Simulation summary

crystal & space group & theory & lowest Γ-point optical vibrational wavenumber [1/cm] & highest Γ-point phonon frequency without LO–TO splitting [1/cm] \\
\hline
Ge2AsTe6 & C2/c & r²SCAN+rVV10 & 36 & 178 \\